Computed values

Within PBEsol on r2SCAN geometries, vacancy-mediated ruthenium diffusion in hexagonal tantalum diboride (TaB₂) in P6/mmm, #191 (substitutional on the Ta site, paired with V_Ta) (remark: not checked against measurements; activation energies built on it missed their lab check) is found to have a migration barrier within the (001) plane of 5.02 eV, an Em (3D), upper bound of 8.04 eV and an energy of the highest solute–vacancy exchange transition state above the lowest-energy solute–vacancy pair of 2.74 eV. A chromium-on-titanium substitution (Cr(Ti)) in antiferrodistortive STO (charge -1, spin 3/2, about C1 symmetry, nucleus: Cr with 6 O at 1.97 to 1.99 Å, part of the defect and with the most spin) was studied in r2SCAN on HSE06 geometries (remark: transition-metal guests' couplings missed their lab check; some of the distortion may be the host's own; its structure isn't quite that of the measured centre; the orbital term is left out, and may be large; in a test radical the isotropic part was over 25% off the all-electron value), where its ⁵³Cr isotropic hyperfine parameter a equals 27.0 MHz and its ⁵³Cr dipolar hyperfine coupling A_dip (A∥ = A_iso + 2A_dip) equals -0.05 MHz. Within r2SCAN ΔSCF on r2SCAN+rVV10 geometries, a C atom (bonded to 3 H and O; one of 3 alike) of intact adsorbed Si(nPr)(OMe)3 on pristine ruthenium (0001) substrate (surface coverage 0.63 nm⁻²) (remark: not checked against measurements) is found to have a core-level C 1s binding-energy shift (relative to C bonded to 3 H and O in gaseous Si(nPr)(OMe)3, a mean over 3 such atoms, after adding the adsorbate-free surface's work function) of -0.66 eV, an initial-state part of the C 1s shift (relative to C bonded to 3 H and O in gaseous Si(nPr)(OMe)3, a mean over 3 such atoms, after adding the adsorbate-free surface's work function) of 1.77 eV and a final-state (screening) part of the C 1s shift (relative to C bonded to 3 H and O in gaseous Si(nPr)(OMe)3, a mean over 3 such atoms, after adding the adsorbate-free surface's work function) of -2.43 eV. The reaction Hf(CH3CN)2* + 4 F* → Hf vacancy + HfF4(CH3CN)2(g) at a top Hf atom (originally bonded to 6 F; already out on the surface, 6.3 Å from its lattice site) on fluorinated m-HfO₂(-111) with 18.3 F/nm² (on a reconstructed surface, cell area 1.31 nm²) was studied in ωB97M-V//r2SCAN+rVV10 (remark: not checked against measurements; the surface has many rebuilt forms, and lower ones may exist; the surface is metastable, as it has a lower form), where its energy change on desorption of the etch product equals 4.18 eV.